| Compound | Symmetry | Case | Functional | Remark | Result |
|---|---|---|---|---|---|
| CaNiSi2 | - | (11-20)-oriented film, film thickness ~8 Å, plane indexed on the ordered lattice, La replacing the outermost Ca atoms | HSE03+SOC | - | electronic DOS in a window of about ±0.2 eV centered on the Fermi energy 0.345 states/eV per atom |
| Sn2Ge2S3Se5 | No. 6 | - | r2SCAN+rVV10 | doubtful | harmonic average of the effective mass of holes over crystal directions 0.465 mₑ |
| TiZnBi (100) surface | No. 139 | film 12.5 angstroms in thickness | r2SCAN | - | average nearest-neighbor distance ⟨dNN⟩ 2.812 Å; film thickness t from the outermost nuclear positions 10.89 Å; minimum atomic pair distance r_min 2.690 Å |
| rock-salt ScSe | - | - | HSE06 | - | electronic DOS in a window of about ±0.4 eV centered on the Fermi energy 0.460 states/eV per atom |
| Al2NP (010) surface | No. 8 | film 6.9 angstroms in thickness | LDA | doubtful: it includes the strain energy of another functional's geometry | γ_surf 1.1 J m⁻² |
| CsCuSe4 | No. 19 | neutral Cu vacancy (V_Cu), 48 atoms per supercell, pure elements as reference | PBEsol | - | E_form 1.1 eV |
| Co2FeSi | Fm-3m | Mg substituting for Fe, 1 in 8 | SevenNet-0 (machine-learned potential) | - | ΔE_sub 0.3 eV |
| MnPd2Sn (110) surface | No. 225 | film 8.9 angstroms in thickness | r2SCAN+rVV10 | - | γ_surf 1.4 J m⁻² |